Computed values

According to transition-state theory on r²SCAN+rVV10, Mo(CO)6 adsorbed on a full inhibitor layer of 1,2,4-triazole (bound by triazole + OH* → C2H2N3* + H2O; 2.7 per nm²) on amorphous Al2O3 with 7.2 OH per nm² (1.11 nm² cell) (remark: not checked against measurements; one patch of a glass that a learned potential made; the slab has a lower form; with estimated vibrations) has an Arrhenius activation energy E$_{a}$,des for desorption of the intact molecule, T = 250 °C of 0.68 eV, a log₁₀ of the Arrhenius prefactor for desorption of the intact molecule, in s⁻¹, at 250 °C of 16.4, a lg(k$_{des}$/s⁻¹), molecular desorption, T = 150 °C of 8.4, a lg(k$_{des}$/s⁻¹), molecular desorption, T = 250 °C of 9.9 and a lg(k$_{des}$/s⁻¹), molecular desorption, T = 350 °C of 10.9.